| formula | system | method | remark | defect charge stable across the Si bandgap [e] |
|---|---|---|---|---|
| interstitial H near the interface of SiO2 on Si(001) under 1.5% biaxial compression | 0.5 Å into the amorphous SiO2 from interface 1, bonded to 1 Si at charge +1, bonded to 1 Si at charge -1 | DFT-HSE06 | one site in one model; shallow levels aren't counted | 1 |
| Si dangling bond (backed by two Si and one O) with B in place of the Si near the interface of HfO2/SiO2 on Si(001) | 0.6 Å into the Si from interface 1, the upper (001) face of Si against SiO2 | TASK | one site in one model; shallow levels aren't counted | 0.00 |
| Si dangling bond (backed by two Si and one O) with Sb in place of the Si near the interface of HfO2 on Si(001) | 0.5 Å into the Si from interface 1, the upper (001) face of Si against HfO2 | HISS | one site in one model; shallow levels aren't counted | 0.00 |
| regular Si-Si bond with added 2 F near the interface of Si4O5N2 on Si(001) | 1.0 Å into the Si from interface 1 | DFT-r2SCAN | one site in one model; shallow levels aren't counted | 0.00 |
| interstitial H near the interface of Si3N4 on Si(001) | 1.3 Å into the amorphous Si3N4 from interface 2, bonded to 1 N at charge +1, bonded to 1 Si at charge -1 | DFT-HSE06 | one site in one model; shallow levels aren't counted | 1 |